Compound, System, Method, Sr-H distance (min.) [angstrom], θ_H-Sr-H [deg]
gaseous SrH2⁺, "doublet, rearranged, cation of: strontium dihydride", ωB97X-D3(BJ), 3.022, 14